{"compound": "tetragonal ScGaAl2N4", "space_group": "P4/mmm, tetragonal", "method": "SevenNet-0 (machine-learned potential)", "cell volume per atom [Å3/atom]": 9.6}
{"compound": "rhombohedral YSc2GaN4", "space_group": "R-3m, rhombohedral", "method": "MACE-MPA-0 (machine-learned potential)", "lowest zone-center optical phonon frequency (negative if imaginary) [1/cm]": 77.94}
{"compound": "cubic TiS2", "method": "PBE", "remark": "without LO-TO splitting", "highest Γ-point phonon frequency [1/cm]": 368}
{"compound": "rhombohedral CdMnSeTe", "space_group": "R-3m, rhombohedral", "method": "PBE", "remark": "doubtful: it relaxed to a cell whose proportions differ from the given one's by over 8%", "E_form [eV atom⁻¹]": -0.41}
{"compound": "NbSi2C3", "space_group": "P3m1", "system": "-3.6% biaxial strain in the (11-20) plane, other dimensions held", "method": "LDA", "density of states within about 0.4 eV of the Fermi energy [states/eV per atom]": 0.289, "E_strain [meV per atom]": 51.83, "direction-averaged in-plane stress σ_ip (positive for tension) [GPa]": -21.49}
{"compound": "rhombohedral AuAgAl", "space_group": "R3m, rhombohedral", "method": "PBE", "density of states within about 0.2 eV of the Fermi energy [states/eV per atom]": 0.268, "average Fermi velocity [10⁵ m/s]": 10.51}
{"compound": "tetragonal BaCaZr2O6", "space_group": "I-42m, tetragonal", "method": "r2SCAN", "m_e* [m_0]": 0.95}
{"compound": "CaSnPbCl6", "space_group": "P312", "system": "+1.2% biaxial strain in the (0001) plane", "method": "PBEsol", "calculated energy band gap [eV]": 2.72}